Computed values

LaSbTe4 (space group P4mm) / r2SCAN+D4 / ρ 6.68 g/cm^3 / energy above the convex hull of competing phases 56 meV per atom / density of states at the Fermi level 0.30 per eV per atom